Computed values

gaseous InH2(NMe2), name: (dimethylamido)dihydridoindium; binary-encounter-Bethe (BEB) theory on G0W0 levels//ωB97X-D3(BJ) (remark: not checked against measurements); electron energy at the ionization cross section maximum: 74 eV
amorphous In-Ga-Zn-O (In:Ga:Zn = 4:1:1), O atom (bonded to 3 In; 3.98 Å from the defect) at interstitial H (charge -1; as H on metal; nearest metals In at 1.8 Å, In at 3.1 Å, In at 3.4 Å, In at 3.5 Å and In at 3.5 Å); LAK on r2SCAN geometries (remark: such values missed their lab check; a learned potential made the glass; usually not the lowest form at this charge); oxygen-17 quadrupolar coupling C_Q: 4.65 MHz
β-Ga2O3 (C2/m, #12), (v_O–In_Ga) defect complex, ground-state structure at each charge state q; DFT (r2SCAN) (remark: the pair may not be bound; not checked against measurements); min eig(Pij), elastic dipole tensor, q = +2, EF − E_VBM = 0 (positive for expansion): 8.6 eV; intermediate principal value of the force dipole tensor (elastic dipole, positive for dilation of the crystal) in the +2 charge state, EF at the valence band top: 16.3 eV; highest principal component of the elastic dipole tensor, P_max (charge state +2, Fermi level at the valence band maximum, positive for expansion of the host): 17.6 eV
reaction Ir(EtCp)(chd)* + O* → Ir(cyclo[C(CH2CH2)CHCHCHCH])(chd)* + OH* on Ir(100), chd: 1,3-cyclohexadiene; harmonic transition-state theory on r2SCAN+rVV10//rev-vdW-DF2 (remark: the same calculation in rev-vdW-DF2 missed its lab check on barriers; an adsorbate's ring lies on the surface, and has nearly left its metal); log10 of the backward rate constant in site⁻¹ s⁻¹ at 300 °C and unit coverages: -33.5
rutile (TiO2), Os_Ti defect, charge +1, spin 3/2, about D2h symmetry, nucleus: Ti with 6 O at 1.93 to 2.00 Å, 3.59 Å from the atom with the most spin, mean of 4 alike; DD-PBE0 on HSE06 geometries; Voronoi atomic spin population ρ: 0.016 electrons
zincblende GaP, Os_Ga defect, charge +1, atom: Ga with 4 P at 2.35 to 2.41 Å, 3.9 Å from the defect; HSE06 ΔSCF on r2SCAN geometries (remark: such values missed their lab check, which had only other elements; one k-point can split like atoms by about 0.3 eV); Ga 2p BE shift vs. pristine crystal: 0.24 eV
Ti–O bond cleavage in Ti(OH)3-OTi(OH)3 (TiO2 cluster model) by acetic acid in aqueous solution, 3 added explicit waters, c(etchant) = 1 mol/L, via initial addition of the new group to the metal; ωB97M-V/C-PCM//B3LYP-D4 (remark: this method missed its lab check; includes the metal's uptake of water; the metal may hold too few waters; forms with a further bridge, which can be much lower, were left out); reactant-complex free energy at 25 °C, referenced to the free reactants: -8.3 kJ/mol; activation free energy from the separated reactants to the first transition state (Ti–O bond formation) at 25 °C: -1.4 kJ/mol; G(first intermediate) − G(separated reactants) at 25 °C (intermediate with the bond intact and a new non-water group on the metal): -22.3 kJ/mol; Gibbs free energy change from the isolated reactants to the second transition state (hydrogen transfer) at 25 °C: -2.3 kJ/mol; relative Gibbs energy ΔG of INT2 (bond uncleaved, incoming non-water group bound to the metal, 25 °C, separated reactants as zero): -15.5 kJ/mol; ΔGPC relative to isolated reactants (T = 25 °C): 19.7 kJ/mol
Ge (Fd-3m) with Se on 3.12% of the Ge sites (1.4×10²¹ cm⁻³), periodic array of neutral dopants, at the undoped r2SCAN lattice, no spin-orbit coupling, conduction band edge taken at L; LAK on r2SCAN geometries (remark: not checked against measurements; its carriers are neither clearly free nor bound); position of the Γ conduction-band minimum relative to Ec before doping: 0.032 eV; height of the valley at 0.81 of the Γ-to-X distance above the bottom of the conduction band in the pure host: 0.301 eV
ferroelectric LiNbO3 (R3c), Pt on Nb's site; DD-RSH-CAM (remark: this charge state isn't settled); shortest Pt–O bond length, q = +4: 1.94 Å; off-centre displacement of the Pt atom at charge +4: 0.20 Å; shortest Pt–O bond length, q = +3: 1.93 Å; off-centre displacement of the Pt atom at charge +3: 0.24 Å; shortest Pt–O bond length, q = +2: 1.94 Å; off-centre displacement of the Pt atom at charge +2: 0.27 Å
the reaction HCOOH* → HCO* + OH* on Ru(0001) precovered with 1.9 (MeCp) per nm², 1.59 nm² cell; optB88-vdW//rev-vdW-DF2 (remark: the same calculation in rev-vdW-DF2 missed its lab check on clean surfaces' barriers; any barrier to entering the layer is left out); transition-state energy referenced to the vapor-phase reactant: -0.58 eV
Zn4SeS3 (P-43m, #215), Mn_i defect, chemically ordered alloy; r2SCAN with HSE06 band edges (remark: a lower state may be missing; a charge may not be stable); lowest stable defect charge state: -1 e
F-covered HfN(100) at a coverage of 4.9 F atoms/nm², starting from the clean surface, removal of one surface atom as HfF4(g), 0.81 nm² surface cell; r2SCAN+rVV10 (remark: not checked against measurements; an upper bound; r2SCAN+rVV10's magnetism here may be an artefact); energy required for removal at the least strongly held site found, any ligands being taken from the surface: 6.12 eV
homogeneous gas-phase protolytic reaction between Al(CH3)2I and HI producing Al(CH3)I2 and CH4; transition-state theory with Eckart tunneling on r2SCAN-D4//ωB97X-D3(BJ) (remark: the same calculation in ωB97M-V missed its lab check on rates); common logarithm of the high-pressure limiting rate coefficient in cm³ molecule⁻¹ s⁻¹ at 100 °C: -13.3; common logarithm of the high-pressure limiting rate coefficient in cm³ molecule⁻¹ s⁻¹ at 200 °C: -13.3; common logarithm of the high-pressure limiting rate coefficient in cm³ molecule⁻¹ s⁻¹ at 300 °C: -13.2; common logarithm of the high-pressure limiting rate coefficient in cm³ molecule⁻¹ s⁻¹ at 400 °C: -13.2
the gas-phase dissociative ionization e⁻ + MgCp(NEt2) → Mg(NEt2)⁺ (rearranged) + Cp + 2 e⁻; PBE0-D3(BJ)//ωB97X-D3(BJ) (remark: not checked against measurements); Eth (thermochemical, 0 K): 10.13 eV
gas-phase protolysis Sc(Me-amd)3 + N2H4 → Sc(Me-amd)2(NH2NH) + HMe-amd, HMe-amd: N,N'-dimethylacetamidine, Me-amd: N,N'-dimethylacetamidinate; PW6B95-D3(BJ)//ωB97X-D3(BJ) (remark: the same calculation in ωB97M-V missed its lab check on transition metals' reaction enthalpies); ΔHr(T = 298 K): 51.9 kJ/mol
NbSi2 (P6_222, #180), Rh_Si defect, rich limits from the elemental reference phases or the onset of spontaneous vacancy formation, neglecting secondary compound phases; PBEsol on r2SCAN geometries (remark: not checked against measurements); heat of solution of bulk rhodium at the Nb-rich limit: 0.31 eV; heat of solution of bulk rhodium at the Si-rich limit: 1.30 eV
wurtzite-phase ZnO(0001) with a bridging OH density of 5.6 nm⁻², etch step *Zn + *OH + HF(g) + HF(g) → *Zn-F + HF(g) + H2O(g) (HF turning OH into H2O, with a second HF as the proton's relay), 1.08 nm² surface cell; r2SCAN+rVV10 (remark: the polar slab has an unscreened field; the saddle covers only a later part of the step); O-Zn distance at the transition state (a bond that the reaction breaks, longest of 3): 3.61 Å
gaseous NClBr, name: bromochloronitrogen; binary-encounter-Bethe (BEB) theory on Hartree-Fock orbitals with an ωB97M-V threshold (remark: this method missed its lab check); total electron-impact ionization cross section at the peak: 8.50 Å²
amorphous In-Ga-Zn-O (In:Ga:Zn = 10:1:1), In atom (neighbours O at 1.99, 2.05, 2.06 and 2.07 Å; nearest metal Zn at 3.15 Å; 2.17 Å from the defect) at an O vacancy (charge +2; the missing O was bonded to 4 In; nearest metals In at 2.0 Å, In at 2.2 Å, In at 2.3 Å, In at 2.3 Å and Ga at 3.4 Å); LAK on r2SCAN geometries (remark: such values missed their lab check, which had only other elements; a learned potential made the glass); C_Q (e²qQ/h) of ¹¹⁵In: -282 MHz; ηQ: 0.65
2H-MoS2 (P63/mmc) with Re on 4.17% of the Mo sites (7.7×10²⁰ cm⁻³), bulk layered crystal, periodic array of neutral dopants, at the undoped r2SCAN+rVV10 lattice, no spin-orbit coupling; TASK on r2SCAN+rVV10 geometries (remark: the same calculation in HSE06 missed its lab check); cc component of the optical mass tensor for undoped host bands rigidly filled to the same electron density: 4.69 m₀; rigid-band optical mass m*_opt perpendicular to c of the undoped crystal at matched electron density: 0.528 m₀
gas-phase ligand exchange PtH2(CH3)Cp + AlH3 → PtH3Cp + AlH2(CH3); transition-state theory with Eckart tunneling on PBE0-D3(BJ)//ωB97X-D3(BJ) (remark: not checked against measurements; one step's saddle wasn't found in DFT); common logarithm of the high-pressure limiting rate coefficient in cm³ molecule⁻¹ s⁻¹ at 100 °C: -16.9; common logarithm of the high-pressure limiting rate coefficient in cm³ molecule⁻¹ s⁻¹ at 200 °C: -16.2; common logarithm of the high-pressure limiting rate coefficient in cm³ molecule⁻¹ s⁻¹ at 300 °C: -15.7; common logarithm of the high-pressure limiting rate coefficient in cm³ molecule⁻¹ s⁻¹ at 400 °C: -15.3
IrAl (Pm-3m, #221), Cd diffusing by the vacancy mechanism, substitutional on the Ir site, paired with V_Ir; DFT (r2SCAN) (remark: not checked against measurements; the ideal crystal is unstable in this method; an upper bound; activation energies built on it missed their lab check); migration barrier in all three dimensions: 4.88 eV; highest saddle-point energy for solute jumps, relative to the most stable solute–vacancy pair: 1.27 eV
H elimination from cyclo[CH2CH2CH2CHCH2CH2CHCH]* on Pt(111) to give cod* + H*, cod: 1,5-cyclooctadiene; harmonic transition-state theory on rev-vdW-DF2 (remark: this method missed its lab check on barriers); log₁₀ of the forward rate constant kf (s⁻¹) at 200 °C: 5.6; log₁₀ of the forward rate constant kf (s⁻¹) at 300 °C: 7.0; log₁₀ of the forward rate constant kf (s⁻¹) at 400 °C: 8.1; log10 of the backward rate constant in site⁻¹ s⁻¹ at 300 °C and unit coverages: 5.6
indium zinc oxide (amorphous, 5 In per 1 Zn), O atom (bonded to 4 In; 3.55 Å from the defect) at an O vacancy (charge +2; the missing O was bonded to 3 In and 1 Zn; nearest metals In at 2.2 Å, In at 2.3 Å, Zn at 2.7 Å, In at 2.7 Å and In at 3.4 Å); LAK on r2SCAN geometries (remark: such values missed their lab check; a learned potential made the glass; the sign means little, as η is near 1); oxygen-17 quadrupolar coupling C_Q: -0.73 MHz